First-principles data

Ba5As2O2 (Fmmm)
functional: r2SCAN+rVV10
valence-band separation Ev1 − Ev2: 0.00 eV